Calculated properties

We ran r2SCAN+rVV10 on a surface Ni atom (bonded to 6 Al and 4 Ni, and to C of the adsorbate; 0.1 Å above the adsorbate-free surface's top heavy atom; one of 2 alike) beside intact adsorbed CoCp(CO)2 on bare (110) face of NiAl (coverage 1.08 per nm²) and found that its minimum Ni–Al bond length is 2.49 Å, its largest bonded Ni–Al distance is 2.58 Å, its smallest bonded Ni–Ni distance is 2.88 Å, its maximum Ni–Ni bond length is 2.99 Å and its r(Ni_surf–C_ads) is 1.87 Å.